Formula  Symmetry  System  Method  Remark  Result
Au  #225  Cr diffusing by the vacancy mechanism, occupying the Au lattice site, associated with a missing Au atom  optB86b-vdW on r²SCAN geometries  the same calculation in r2SCAN missed its lab check on differences between solutes  diffusion activation energy at the equilibrium vacancy concentration 1.52 eV; activation energy for diffusion with a frozen-in vacancy concentration 0.90 eV
α-cristobalite SiO2(101) with 4.9 single silanols per nm²  -  etch step (*CH2)SiF3 + HCl(g) → *CH3 + SiClF3(g) (HCl breaking the last Si-C back bond), 1.63 nm² cell  HSE06-D3(BJ)//r²SCAN+rVV10  -  lowest unoccupied orbital energy ε_LUMO of the slab relative to E_vac (post-step, any volatile product removed) -1.28 eV
cubic In2O3  -  In vacancy adjacent to a F substitutional on O, 6-fold O-coordinated In site, mean distance 2.19 Å, total magnetic moment 1 μB for q = +1 and 0 μB for q = 0  DD-r²SCAN  one charge is never the lowest (negative U); the host also self-traps holes; such values missed their lab check  emission linewidth at 0 K for hole capture by the 0 charge state 0.51 eV
O vacancy near the interface of SiO2 on Si3N4 (model 2)  -  within a-SiO2, 2.2 Å beyond interface 1, first shell of 2 Si  HSE06  one site in one model  net magnetic moment (spin only) in charge state +2 0.00 μ_B; d_min(Si–Si) across the vacancy, q = +2 4.35 Å
wurtzite GaN  #186  Ga vacancy adjacent to a B substitutional on Ga, charge -1, C1 symmetry, local vibrational mode: the 6th highest of 6 found about its light atoms, mostly of atoms other than the defect's B, in a phonon gap  r²SCAN  its lab check passed, but had no case like this  harmonic vibrational frequency shift on substituting ¹⁰B for the defect's ¹¹B 1.4 1/cm; ν_harm(¹⁵N) − ν_harm(¹⁴N) for substitution of one N at a distance of 1.59 Å from the defect B -6.1 1/cm
aqueous conversion of [Co(C6H18N4)(H2O)2]²⁺ (octahedral, quartet, ligand bound by 4 amine N) to [Co(C6H18N4)(H2O)]²⁺ (square pyramidal, doublet, ligand bound by 4 amine N)  -  balanced by liquid water; ligand, in any protonation state: triethylenetetramine  PBE0-D3(BJ)/SMD//B3LYP-D4 with no outer waters  not checked against measurements  ΔG° at 25 °C 22.2 kJ mol⁻¹
Bi_3 cluster on a 1T-PtSe2 monolayer  -  unreacted with the surface  rev-vdW-DF2  the same calculation in r2SCAN+rVV10 missed its lab check  energy of the heaped or upright form relative to the flat-lying form 0.82 eV
a-InZnO (In:Zn = 1:2)  -  O atom (bonded to 2 In and 2 Zn; 3.68 Å from the defect) at interstitial H (charge -1; as a hydroxyl; nearest metals Zn at 2.2 Å, Zn at 2.4 Å, Zn at 2.5 Å, Zn at 2.5 Å and Zn at 2.6 Å)  r²SCAN  not checked against measurements; a learned potential made the glass; it may ionize in a larger cell; metals trap two of the electrons, and in HSE06 such forms are almost never as stable as charge +1; includes a lasting rearrangement of the glass; without the cell's charged background, about 0.2 eV higher per unit of positive charge; with the core hole its sign may differ  O 1s XPS binding energy shift (initial-state approximation) referenced to the mean of all O sites in the defect-free film 0.35 eV; initial-state O 1s core-level shift (CLS) from the same atom's binding energy in the pristine structure -0.15 eV
ordered Hf0.5Zr0.5O2  #7  H interstitial adjacent to a Ti substitutional on Hf, polar orthorhombic phase, Hf and Zr in alternate (001) planes, charge -2, spin 1/2, about C1 symmetry, nucleus: Ti with 7 O at 2.05 to 2.51 Å, part of the defect and with the most spin  r²SCAN on HSE06 geometries  transition-metal guests' couplings missed their lab check; much of the isotropic part may be the PAW potential's error; the orbital term is left out, and may be large; in a test radical the isotropic part was over 25% off the all-electron value  isotropic part of the ⁴⁷Ti hyperfine tensor 25.6 MHz
Al7BN8  Cm  Ba on Al's site, an ordered alloy, on the 4b site with 4 N neighbours at a mean 1.90 Å  r²SCAN  the spin is unsure  number of unpaired electrons in the +2 charge state 1; Ba site-projected magnetic moment inside the PAW augmentation sphere, defect charge +2 0.01 μ_B
Si–H oxidation in SiH(SiH3)F–H (Si cluster model) by H2O2(aq)  -  stepwise oxidative pathway, 1 M etchant, 3 added explicit waters  r²SCAN-D4/SMD//B3LYP-D4  this method missed its lab check; in ωB97M-V/SMD it lies below a neighboring minimum, so is no barrier from that side  G(TS1) − G(separated reactants) for Si–O bond formation with H transfer at 25 °C 26.8 kJ mol⁻¹
oxygen-vacancy–nitrogen complex near the interface of an amorphous HfO2 film on amorphous Al2O3  -  0.1 Å into the a-Al2O3 from interface 1  HSE06  one site in one model; a metastable level; includes a wider rearrangement of the stack; this method missed its lab check  Et − Ev (+3/+2), a-HfO2 1.31 eV; Et − Ev (0/-1), a-HfO2 2.13 eV
reaction Ni(tmeda)Cl2* → NiCl2* + tmeda* on Al/Ni-terminated NiAl(110) precovered with 5.5 C2H5 per nm²  -  1.64 nm² cell, tmeda: tetramethylethylenediamine  harmonic transition-state theory on rev-vdW-DF2  this method missed its lab check on clean surfaces' barriers; the layer has a lower arrangement that the search missed; the search may have missed a lower arrangement of the layer; any barrier to entering the layer is left out; DFT didn't follow the whole path; may be too fast, as any rise to the separated fragments isn't counted  log10 of the reactive sticking coefficient at 300 °C, neglecting site blocking by the layer -1.6
decomposition of adsorbed SiF2(CH3)2 to adsorbed SiF2CH3 and adsorbed CH3 on the Pt(111) surface  -  -  rev-vdW-DF2  -  Si-C bond length in the transition state (breaking bond) 2.03 Å; magnitude of the TS imaginary frequency with the slab atoms held fixed 160 1/cm; Bader charge on the adsorbate in the transition state (net) 0.17 e; E_ZPE(TS) − E_ZPE(IS) -0.04 eV
O DB (two Hf backbonds) + H near the a-HfO2/ML-MoS2 interface  -  1.5 Å into the a-HfO2 from interface 2  HSE06+D3(BJ)  one site in one model  net magnetic moment (spin only) in charge state 0 0.00 μ_B
InGaZnO4 (amorphous)  -  Ga atom (bonded to 4 O; 2.89 Å from the defect) at an O vacancy holding one H (charge -1; as H on metal; the missing O was bonded to 1 Ga and 3 Zn; nearest metals Zn at 1.6 Å, Zn at 1.8 Å, Ga at 1.9 Å, Zn at 2.0 Å and In at 3.4 Å)  HSE06 on r²SCAN geometries  such values missed their lab check; a learned potential made the glass; metals trap two of the electrons, and in HSE06 such forms are almost never as stable as charge +1  ⁷¹Ga quadrupolar coupling constant C_Q 17.3 MHz
gas-phase abstraction Al(CH3CH(CH3)O)(CH3)2 + O -> Al(CH3C(CH3)O)(CH3)2 + OH  -  -  transition-state theory with Eckart tunneling on ωB97M-V//ωB97X-D3(BJ)  in ωB97M-V at 300 °C it's limited by collisions, so only an upper bound; overstated, as the saddle lies below the reactants; the pair may be trapped as a complex  base-10 logarithm of the limiting high-pressure rate constant k∞ in cm³ molecule⁻¹ s⁻¹ at 100 °C -9.2; base-10 logarithm of the limiting high-pressure rate constant k∞ in cm³ molecule⁻¹ s⁻¹ at 200 °C -9.2; base-10 logarithm of the limiting high-pressure rate constant k∞ in cm³ molecule⁻¹ s⁻¹ at 300 °C -9.1; base-10 logarithm of the limiting high-pressure rate constant k∞ in cm³ molecule⁻¹ s⁻¹ at 400 °C -9.1
rutile GeO2  -  Ta substitutional on Ge, most favourable atomic arrangement for each defect charge  HSE06  the supercell may bias an open shell's anisotropy; not checked against measurements  change in defect formation energy at -1.5% volumetric strain under hydrostatic deformation, charge state 0 192 meV; change in defect formation energy at +1.5% volumetric strain under hydrostatic deformation, charge state 0 -181 meV; ΔE_form (-2% biaxial strain, (001) plane, q = 0) 206 meV; strain-induced shift in formation energy for charge state q = 0, uniaxial stress along [100], ε = -1% 22 meV; strain-induced shift in formation energy for charge state q = 0, uniaxial stress along [100], ε = +1% -22 meV
wet step in which water, helped by H3PO4, hydrolyses the Si-O bond of Si(OH)3-OSi(CH3)3 (silylated oxide or low-k film cluster model) in aqueous solution  -  extra explicit waters: 3, etchant: 1 M, mechanism: associative  ωB97M-V/C-PCM//B3LYP-D4  this method missed its lab check; in ωB97M-V/SMD it lies below a neighboring minimum, so is no barrier from that side  relative Gibbs energy of TS3 (Si-O scission, 25 °C, separated reactants = 0) 87.2 kJ mol⁻¹
Mo(CH2CHCH2)Cp(CO)2 adsorbed on Mo(321) precovered with 1.8 CH2CHCH2 per nm²  -  simulation cell of 1.67 nm² in the surface plane  RPBE//rev-vdW-DF2  the same calculation in rev-vdW-DF2 missed its lab check on clean surfaces; the layer rearranges into a higher form than its reference, and a lower one may exist; an adsorbate's ring lies on the surface, and has nearly left its metal; an adsorbed state may be short-lived; the search may have missed a lower arrangement of the layer  change in E_ads with respect to the pristine surface (positive = less strongly bound) 1.10 eV
Zn2 cluster adsorbed on clean RuAl(110)  -  most stable three-dimensional or standing geometry  GGA-PBEsol  -  shortest Zn-Zn internuclear distance in the cluster 2.49 Å; minimum distance to surface Ru atoms 2.48 Å; Q_Bader of the cluster 0.18 e; cluster net spin magnetic moment from Hirshfeld analysis 0.0 μ_B; cluster adhesion energy referenced to the unrelaxed gas-phase cluster in its supported shape (positive means bound) 2.49 eV
gas-phase dissociative ionization e⁻ + Mg(OH)(dmap) → Mg(dmap) + OH⁺ + 2 e⁻  -  dmap: 1-dimethylamino-2-propoxo  PBE0-D3(BJ)//ωB97X-D3(BJ)  not checked against measurements  thermodynamic energy threshold E_thr at 0 K 17.63 eV
a-GaZnO (Ga:Zn = 1:1)  -  O atom (bonded to 1 Ga and 2 Zn at 1.83 to 1.98 Å), non-defective cell, melt-quench realization 3  LAK on r²SCAN geometries  such values missed their lab check; a learned potential made the glass  oxygen-17 quadrupolar coupling C_Q 3.04 MHz
bare Cu2O(111)  -  reaction TiCl4 → TiCl3* + Cl* (dissociative adsorption), 1.24 nm² cell  transition-state theory on HSE06-D3(BJ)//r²SCAN+rVV10  r2SCAN+rVV10 missed its lab check on barriers; its electronic state is in doubt; other bonds change too  log_10 k(100 °C) for barrier crossing by the adsorbed reactant (k in s⁻¹) 6.8; log_10 k(200 °C) for barrier crossing by the adsorbed reactant (k in s⁻¹) 8.2; log_10 k(300 °C) for barrier crossing by the adsorbed reactant (k in s⁻¹) 9.1; log_10 k(400 °C) for barrier crossing by the adsorbed reactant (k in s⁻¹) 9.7